Simulation summary

Crystal & Case & Method & Remark & Adsorbate-induced shift in the spin moment of the FM slab [μB per molecule] \\
\hline
unmodified cobalt (0001) & ordered monolayer of the carboxylic acid C5H10O2 (R-COOH → RCOO* + ½ H2, R = butyl), molecules packed at 3.81 per nm², 1 to a cell & optB88-vdW on rev-vdW-DF2 geometries & not checked against measurements; uncertain by about 0.2 μB & -0.1 \\